Calculated properties

Zr2AuAg (I4/mmm), (100) surface, 8.5 Å film; r2SCAN+SOC (remark: doubtful); density of states within about 0.2 eV of the Fermi level 1.223 states/eV per atom
Ta2Nb9 (C2/m), (001) surface, 12.4 Å film; HSEsol; density of states within about 0.2 eV of the Fermi level 1.042 states/eV per atom
MgNi2H3 (Cmce), (110) surface, 9.9 Å film; r2SCAN+rVV10; density of states within about 0.2 eV of the Fermi level 0.249 states/eV per atom
Ca1 La4 Zn5(110) surface (P4/mmm, #123), t_film = 10.4 Å; BLYP; density of states within about 0.2 eV of the Fermi level 0.845 states/eV per atom